DFT results

Q: What does AM05 give for TaNbW4 [P-1] (remark: doubtful: it includes the strain energy of another functional's geometry)?
A: The E_f is -0.06 eV atom⁻¹.

Q: What does BLYP give for cubic Sr4AgAu3Bi4 [P-43m]?
A: The E_f is -0.79 eV atom⁻¹.

Q: What does rVV10 give for rhombohedral Cu2SnCl6 [R-3]?
A: The E_f is -0.89 eV atom⁻¹.

Task: estimate the r2SCAN result for monoclinic InGaAl2O6 [C2/c].
Answer: E_f -2.54 eV atom⁻¹

Q: What does PET-OMat-S (machine-learned potential) give for VRuCoGa [P4mm]?
A: The E_f is -0.31 eV atom⁻¹.

Q: What does r2SCAN give for tetragonal BaMnIrAs2 [I-4m2] (remark: not the ground state)?
A: The E_f is -0.79 eV atom⁻¹.

Q: What does PBEsol give for cubic Cu6InO8 [Fm-3m]?
A: The E_f is -0.78 eV atom⁻¹.

Task: estimate the PBEsol result for In3Ga4AlAs8 [Pm].
Answer: E_f -0.25 eV atom⁻¹